the aqueous cleavage of the Si-O bond of SiF2-O in the ring SiF2O(SiH2O)2 (a cluster model of strained SiO2) by F⁻ (microsolvated by 3 extra waters, 1 mol/L etchant, associative route) was studied in ωB97M-V/SMD//B3LYP-D4 (remark: this method missed its lab check), where its ΔG‡(25 °C, largest rise from reactants or any earlier minimum) equals 38.9 kJ mol⁻¹, its log10 of the per-bond transition state theory rate in s⁻¹ at 25 °C in 1 M etchant equals 6.0 and its log k2 (Eyring, per bond, k2 in M⁻¹ s⁻¹, 25 °C, infinite dilution) equals 7.7.
The band of the antisymmetric N-H stretch of weakly hydrogen-bonded NH2 bonded to Al (4 modes per cell) at the reacting site after the step N-H* + MoO2Cl2 → N-MoO2Cl* + HCl on AlN(10-10) slab with a single H adsorbed on every top-layer N and a single NH2 on every top-layer Al (cell area 0.9 nm²) was studied in PBEsol (remark: not checked against measurements; the product may have lower forms), where its IR intensity per cell from the dynamic dipole normal to the surface equals 9.8 km/mol.